Crystal & Space group & System & experiment & Method & Remark & Result \\
\hline
LaNbO4 & I41/a & under uniaxial strain of -3% in the [001] direction & unstrained LaNbO4 (monoclinic, C2/c): density 5.906 g/cm³ (powder, X-ray density, XRD unit cell) & r²SCAN & - & lattice parameter a 5.444 Å; unit-cell edge length c 11.28 Å; calculated density 5.878 g/cm^3; average distance from each atom to its closest neighbor 1.970 Å; shortest O–X distance (X in the first shell) 1.868 Å; distance from oxygen to the furthest atom in its first coordination sphere 1.868 Å \\
Na3LiCl2I2 & C2 & - & - & r²SCAN & - & orientationally averaged electronic relative permittivity εr,∞ 2.462; isotropically averaged refractive index n(λ → ∞) 1.569 \\
SrRuTeO6 & P312 & - & - & BEEF-vdW & without LO-TO splitting & top zone-centre optical mode 628 cm^-1 \\
InGa3Te2Se2 & R3m & - & - & r²SCAN+D4 & - & formation enthalpy -0.49 eV atom⁻¹ \\
Sr2RuZnO6 & C2/m & - & - & HSE06 & - & average volume per atom 12.2 Å³/atom \\
ZrRh2Cu & Fm-3m & - & - & SevenNet-l3i5 (machine-learned potential) & - & formation enthalpy -0.60 eV atom⁻¹ \\
HfPdGe2 & P4/mmm & - & - & HISS & - & softest optical mode frequency at q = 0 (negative if unstable) 55.81 cm^-1 \\
MgZn3Zr4Rh4 & I4mm & under uniaxial strain of -1.6% in the [001] direction & - & HSE12s & - & calculated E_gap 0.00 eV \\